Computed values

Compound, Case, Theory, Remark, Isotropic ¹¹⁵In hyperfine coupling [MHz], Principal ¹¹⁵In hyperfine value (smallest in size) [MHz], Principal ¹¹⁵In hyperfine value (middle in size) [MHz], Principal ¹¹⁵In hyperfine value (largest in size) [MHz]
amorphous form of InGaZnO4, "In atom (neighbours O at 2.08, 2.12, 2.12, 2.16 and 2.39 Å; nearest metal Zn at 3.25 Å; 2.48 Å from the defect) at an O vacancy (charge +1; the missing O was bonded to 1 In, 1 Ga and 1 Zn; nearest metals Ga at 1.9 Å, Zn at 2.3 Å, In at 2.5 Å, Zn at 3.2 Å and In at 3.4 Å)", LAK on r²SCAN geometries, not checked against measurements; a learned potential made the glass; it may ionize in a larger cell; the isotropic part lacks core polarization; this form is never the stable one in HSE06, 201, 195, 196, 211
amorphous In-Ga-Zn-O (In:Ga:Zn = 1:1:2), "In atom (neighbours O at 2.09, 2.11, 2.17, 2.20 and 2.23 Å; nearest metal In at 3.06 Å; 4.45 Å from the defect) at an O vacancy (charge +1; the missing O was bonded to 2 In and 2 Zn; nearest metals Zn at 2.0 Å, In at 2.1 Å, In at 2.3 Å, Zn at 2.5 Å and In at 3.2 Å)", r²SCAN, not checked against measurements; a learned potential made the glass; this method's Ga and In couplings were 30 to 70% too small in two measured radicals; the isotropic part lacks core polarization; this form is never the stable one in HSE06, 158, 155, 156, 163
"indium gallium oxide (amorphous, 1 In per 5 Ga)", "In atom (neighbours O at 2.06, 2.12, 2.16, 2.17, 2.27 and 2.36 Å; nearest metal Ga at 3.06 Å; 4.3 Å from the defect) at an O vacancy holding one H (charge 0; as H on metal; the missing O was bonded to 1 In and 2 Ga; nearest metals Ga at 1.8 Å, In at 2.1 Å, Ga at 2.7 Å, Ga at 3.5 Å and Ga at 3.6 Å)", LAK on r²SCAN geometries, not checked against measurements; a learned potential made the glass; it may ionize in a larger cell; the isotropic part lacks core polarization; this form is never the stable one in HSE06, 139, 138, 138, 142
"indium gallium oxide (amorphous, 1 In per 1 Ga)", "In atom (neighbours O at 2.12, 2.17, 2.18, 2.22 and 2.58 Å; nearest metal Ga at 3.30 Å; 1.95 Å from the defect) with the most spin in its sphere at an O vacancy (charge +1; the missing O was bonded to 2 In and 1 Ga; nearest metals In at 1.9 Å, In at 2.0 Å, Ga at 2.3 Å, Ga at 3.6 Å and Ga at 3.6 Å)", HSE06 on r²SCAN geometries, not checked against measurements; a learned potential made the glass; this method's Ga and In couplings were 30 to 70% too small in two measured radicals; the isotropic part lacks core polarization; this form is never the stable one in HSE06, 3736, 3665, 3668, 3874
amorphous In-Ga-Zn oxide (In:Ga:Zn = 2:1:1), "In atom (neighbours O at 2.05, 2.12, 2.19 and 2.24 Å; H at 1.89 and 1.94 Å; nearest metal Zn at 2.96 Å; 1.83 Å from the defect) at an O vacancy holding two H (charge +1; as two H on metals; the missing O was bonded to 1 In, 1 Ga and 2 Zn; nearest metals In at 1.8 Å, Zn at 2.2 Å, Zn at 2.2 Å, Ga at 2.3 Å and Zn at 3.5 Å)", LAK on r²SCAN geometries, a learned potential made the glass; the structure isn't a minimum in HSE06; the isotropic part lacks core polarization; this form is never the stable one in HSE06, -349, -328, -356, -362
amorphous In-Ga-Zn-O (In:Ga:Zn = 4:1:1), "In atom (neighbours O at 2.07, 2.08, 2.15 and 2.18 Å; nearest metal In at 3.16 Å; 1.89 Å from the defect) with the most spin in its sphere at an O vacancy holding one H (charge 0; as H on metal; the missing O was bonded to 3 In and 1 Ga; nearest metals In at 1.8 Å, In at 1.9 Å, In at 2.5 Å, In at 3.3 Å and In at 3.4 Å)", r²SCAN, not checked against measurements; a learned potential made the glass; it may ionize in a larger cell; this method's Ga and In couplings were 30 to 70% too small in two measured radicals; the isotropic part lacks core polarization; this form is never the stable one in HSE06, 1748, 1692, 1697, 1856
amorphous In-Ga-Zn oxide (In:Ga:Zn = 3:1:1), "In atom (neighbours O at 2.06, 2.09, 2.11, 2.13 and 2.16 Å; nearest metal In at 3.20 Å; 2.17 Å from the defect) at an O vacancy (charge +1; the missing O was bonded to 2 In, 1 Ga and 1 Zn; nearest metals Ga at 1.6 Å, In at 2.2 Å, In at 2.3 Å, Zn at 2.6 Å and Ga at 3.2 Å)", r²SCAN, not checked against measurements; a learned potential made the glass; the structure isn't a minimum in HSE06; it may ionize in a larger cell; this method's Ga and In couplings were 30 to 70% too small in two measured radicals; the isotropic part lacks core polarization; this form is never the stable one in HSE06, 99.0, 94.0, 96.0, 106
amorphous In-Ga-Zn-O (In:Ga:Zn = 1:1:4), "In atom (neighbours O at 2.12, 2.15, 2.17, 2.20 and 2.25 Å; nearest metal Ga at 3.00 Å; 2.13 Å from the defect) at an O vacancy (charge +1; the missing O was bonded to 1 In, 1 Ga and 1 Zn; nearest metals Ga at 1.7 Å, In at 2.1 Å, Zn at 2.4 Å, In at 3.5 Å and In at 3.5 Å)", r²SCAN, not checked against measurements; a learned potential made the glass; it may ionize in a larger cell; this method's Ga and In couplings were 30 to 70% too small in two measured radicals; the isotropic part lacks core polarization; this form is never the stable one in HSE06, 622, 602, 602, 662
amorphous In-Ga-Zn-O (In:Ga:Zn = 2:3:1), "In atom (neighbours O at 2.16, 2.17, 2.20, 2.24, 2.37 and 2.46 Å; nearest metal In at 3.08 Å; 5.22 Å from the defect) at an O vacancy (charge +1; the missing O was bonded to 2 In and 2 Ga; nearest metals Ga at 1.9 Å, In at 2.0 Å, In at 2.6 Å, Ga at 2.7 Å and Zn at 3.0 Å)", LAK on r²SCAN geometries, not checked against measurements; a learned potential made the glass; the isotropic part lacks core polarization; this form is never the stable one in HSE06, 26.7, 25.8, 25.9, 28.2
amorphous In-Ga-Zn-O (In:Ga:Zn = 1:3:6), "In atom (neighbours O at 2.04, 2.06, 2.07 and 2.10 Å; H at 2.30 Å; nearest metal Zn at 3.21 Å; 2.3 Å from the defect) at interstitial H (charge 0; as H on metal; nearest metals Zn at 1.7 Å, In at 2.3 Å, Zn at 2.5 Å, Ga at 2.6 Å and Ga at 3.2 Å)", HSE06 on r²SCAN geometries, a learned potential made the glass; the structure isn't a minimum in HSE06; this method's Ga and In couplings were 30 to 70% too small in two measured radicals; the isotropic part lacks core polarization; this form is never the stable one in HSE06, -204, -198, -203, -212
"indium zinc oxide (amorphous, 1 In per 5 Zn)", "In atom (neighbours O at 2.11, 2.12 and 2.18 Å; nearest metal Zn at 2.85 Å; 1.72 Å from the defect) with the most spin in its sphere at an O vacancy holding one H (charge 0; as H on metal; the missing O was bonded to 1 In and 2 Zn; nearest metals In at 1.7 Å, Zn at 2.2 Å, Zn at 2.5 Å, Zn at 2.6 Å and Zn at 3.1 Å)", HSE06 on r²SCAN geometries, not checked against measurements; a learned potential made the glass; this method's Ga and In couplings were 30 to 70% too small in two measured radicals; the isotropic part lacks core polarization; this form is never the stable one in HSE06, 4652, 4540, 4543, 4872